First-principles data

According to PBEsol, CdZn3S2Te2 (Cmm2) (+0.5% uniaxial strain along [001]) has a calculated band gap of 0.6 eV.

At the PET-OMat-S (machine-learned potential) level, tetragonal ordered PtNiGe0.5Si1.5 (No. 99) shows a shear modulus (Hill average) of 48.83 GPa, a Young's modulus (Hill average) of 132.5 GPa, an elastic constant C11 of 165.1 GPa, an elastic constant C12 of 139.2 GPa, an elastic constant C13 of 127.9 GPa and an elastic constant C33 of 313.7 GPa.

At the GFN1-xTB (tight binding) level, a nanosheet of BN (ε_biax = +1.6% in plane) (remark: without LO-TO splitting) shows a highest zone-center phonon of 1161 cm-1.

At the r2SCAN level, orthorhombic AuSn2Bi2 (No. 21) shows a density of states within about 0.2 eV of the Fermi level of 0.512 states/eV per atom.

At the r²SCAN+rVV10 level, trigonal Cd2BeSeTe2 (No. 156) shows an electron effective mass of 0.12 m_e.

According to optB86b-vdW+U, orthorhombic TaSbO5 (No. 63) has an electron effective mass of 0.43 m_e.

According to LDA, rhombohedral ordered Sn0.5Ge0.5Se (No. 166) (+0.75% uniaxial deformation along [1-100]) has a volume of 24 Å³/atom.

According to PBEsol, orthorhombic Ta2Ag (No. 65) has a density of states within about 0.2 eV of the Fermi level of 0.905 states/eV per atom.

At the PBEsol level, rhombohedral BiAlO3 (No. 160) (under biaxial strain of +0.5% in the (0001) plane) shows a volume of 11 Å³/atom.

According to PBEsol, a nanosheet of SnO2 (uniaxial strain of +1% in the sheet plane, transverse to the shortest primitive vector) has an electron affinity of 5.6 eV.

At the r2SCAN level, cubic MnIn2O4 (No. 227) shows a largest spin moment on one atom of 4.084 μB.

At the MACE-MPA-0 (machine-learned potential) level, monoclinic Co5PdNi (No. 8) shows a shear modulus (Hill average) of 96.57 GPa, a Young's modulus (Hill average) of 248.3 GPa, a Poisson's ratio (Hill average) of 0.286, a longitudinal speed of sound in a polycrystal of 5.874 km/s, a transverse speed of sound in a polycrystal of 3.218 km/s and an elastic Debye temperature of 470.6 K.